{"compound": "orthorhombic Cu₂GeSe₃", "space_group": "No. 44", "system": "Hf as a dilute alloying solute", "method": "r2SCAN", "remark": "it replaces Ge", "ΔH_soln (at solute saturation) [eV]": 1.31, "volume change [Å³ per solute atom]": 7.0}
{"compound": "tetragonal Mg₂CoIr₅B₂ (magnesium cobalt iridium boride)", "space_group": "No. 127", "system": "Mo as a dilute alloying solute", "method": "r2SCAN", "remark": "it replaces Co", "ΔH_soln (at solute saturation) [eV]": 0.40, "volume change [Å³ per solute atom]": 4.5}
{"compound": "monoclinic Ca₄Ni₃C₅ (calcium nickel carbide)", "space_group": "No. 12", "system": "Mn as a dilute alloying solute", "method": "r2SCAN", "remark": "it replaces Ni", "ΔH_soln (at solute saturation) [eV]": 0.43, "volume change [Å³ per solute atom]": 5.4, "magnetic moment m of the solute [μ_B]": 2.7}
{"compound": "La10Si8O3", "space_group": "P6/mmm", "system": "dilute Cu solute", "method": "r2SCAN", "remark": "it replaces Si", "ΔH_soln (at solute saturation) [eV]": 0.39, "volume change [Å³ per solute atom]": -0.4}
{"compound": "rutile-type RuO₂", "system": "dilute Sr_Ru", "method": "r2SCAN", "ΔH_soln (at solute saturation) [eV]": 2.22, "volume change [Å³ per solute atom]": 15.0}
{"compound": "B20 CoSi", "system": "As as a dilute alloying solute", "method": "r2SCAN", "remark": "it replaces Si", "ΔH_soln (at solute saturation) [eV]": 1.05, "volume change [Å³ per solute atom]": 3.1}
{"compound": "rhombohedral Sb₈Te₉", "space_group": "No. 166", "system": "Al as a dilute alloying solute", "method": "r2SCAN+rVV10", "remark": "it replaces Sb", "ΔH_soln (at solute saturation) [eV]": 0.36, "volume change [Å³ per solute atom]": -9.8}
{"compound": "1T-VS₂", "system": "Al as a dilute alloying solute", "method": "r2SCAN+rVV10", "remark": "it replaces V", "ΔH_soln (at solute saturation) [eV]": 0.82, "volume change [Å³ per solute atom]": 0.9}